a regular O atom near the interface of amorphous Al2O3 on amorphous InGaZnO4, 3.9 Å into the amorphous InGaZnO4 from interface 2, total charge +1, reaction: O-H → H on another O, sought towards the channel's middle by HSE06 hybrid DFT (remark: one path at one site in one model; may include a change elsewhere in the stack; the reactants have a lower arrangement; the products have a lower arrangement; not checked against measurements) -> reaction energy (negative = exothermic) -0.53 eV
three-Ga-backed N dangling-bond trap near SiO2 on polar-face GaN, 1.0 Å into the GaN from interface 2, the N face, (000-1), of GaN against SiO2, total charge 0, reaction: N• + H2 → N-H + H by HISS (remark: one path at one site in one model; the reactants have a lower arrangement; the products have a lower arrangement; not checked against measurements) -> reaction energy (negative = exothermic) -0.63 eV
SiO₂/Si₀.₇₅Ge₀.₂₅(110) interface with the Si₀.₇₅Ge₀.₂₅ strained to Si, Si dangling bond (backed by three Si, a centre of the Pb family) near the interface, 0.9 Å into the Si0.75Ge0.25 from interface 1, total charge 0, reaction: Si• + H2 → Si-H + H by RPBE (remark: one path at one site in one model; the released atom ends up bonded, not free; the reactants have a lower arrangement; the products have a lower arrangement; the same calculation in HSE06 missed its lab check) -> reaction energy (negative = exothermic) 0.18 eV
an N dangling bond (backed by three Al) near the interface of Al2O3 on Al0.25Ga0.75N(0001), 1.1 Å into the Al0.25Ga0.75N from interface 2, the N face, (000-1), of Al0.25Ga0.75N against Al2O3, total charge +1, reaction: among the atoms of N-H + H on an anion, a step that breaks N-H, Al-O and O-H and forms N-H and O-H by HISS (remark: one path at one site in one model; not checked against measurements) -> reaction energy (negative = exothermic) 0.89 eV
near-interface Si dangling bond with three Si back-bonds at Al₂O₃/Si(001), 0.9 Å into the Si from interface 1, the upper (001) face of Si against Al2O3, total charge 0, reaction: Si• + HF → Si-F + H by r²SCAN+rVV10 (remark: one path at one site in one model; the start was held apart, and is no minimum; the released atom ends up bonded, not free; the path dips below its start; not checked against measurements) -> reaction energy (negative = exothermic) 0.12 eV
Si dangling bond back-bonded to three C atoms near the interface of SiO₂ on the polar (0001) and (000-1) faces of 4H-SiC, 0.8 Å into the 4H-SiC from interface 1, the Si face, (0001), of 4H-SiC against SiO2, total charge 0, reaction: Si-H → bare Si + H in a nearby bond by HISS (remark: one path at one site in one model; the bonds that change differ from those named; an end point may not be fully relaxed; the path dips below its end; the reactants have a lower arrangement; the same calculation in HSE06 missed its lab check) -> reaction energy (negative = exothermic) 2.24 eV
regular O atom near the interface of amorphous SiO2 on β-Ga2O3(-201), 1.3 Å into the amorphous SiO2 from interface 2, total charge +1, reaction: among the atoms of O-H, a step that breaks Ga-O, Ga-O and O-H and forms O-H by HISS (remark: one path at one site in one model; the products have a lower arrangement; not checked against measurements) -> reaction energy (negative = exothermic) 0.59 eV
near-interface Ge dangling bond with three Ge back-bonds at Al₂O₃/Ge(001), 0.7 Å into the Ge from interface 1, the upper (001) face of Ge against Al2O3, total charge +1, reaction: among the atoms of Ge-H + H in a bond of the channel, a step that breaks Ge-Ge, Ge-H, Ge-O and Ge-H and forms Ge-Ge, Ge-O and O-H by HSE06 hybrid DFT (remark: one path at one site in one model; an end point may not be fully relaxed; the start is hardly a minimum; the path dips below its end; not checked against measurements) -> reaction energy (negative = exothermic) -1.82 eV
a-HfO₂/a-In₃GaZn₂O₈ interface with a nearby oxygen vacancy, 2.9 Å into the amorphous In3GaZn2O8 from interface 1, total charge +2, reaction: H in the O vacancy + H on a nearby anion → the vacancy + H2 by r2SCAN meta-GGA (remark: one path at one site in one model; an end point may not be fully relaxed; not checked against measurements) -> reaction energy (negative = exothermic) 0.23 eV
an N dangling bond (backed by two Si and one Ga) near the interface of Si3N4 on the polar faces of GaN, 1.3 Å into the amorphous Si3N4 from interface 1, the Ga face, (0001), of GaN against Si3N4, total charge 0, reaction: N• + H2 → N-H + H by RPBE (remark: one path at one site in one model; the start was held apart, and is no minimum; the H2 is bound to the site; the released atom ends up bonded, not free; not checked against measurements) -> reaction energy (negative = exothermic) -0.44 eV
a Ge dangling bond (backed by three Ge) near the interface of GeO2 on Ge(001), 0.9 Å into the Ge from interface 1, total charge 0, reaction: Ge• + HF → Ge-F + H by HISS (remark: one path at one site in one model; not checked against measurements) -> reaction energy (negative = exothermic) 1.72 eV
non-defect Al-O bond near the interface of a-InGaZn₄O₇ covered by a-Al₂O₃, 2.9 Å into the amorphous Al2O3 from interface 1, total charge 0, reaction: Al-O + H2O → Al-OH + H-O by HISS (remark: one path at one site in one model; the bonds that change differ from those named; not checked against measurements) -> reaction energy (negative = exothermic) 0.31 eV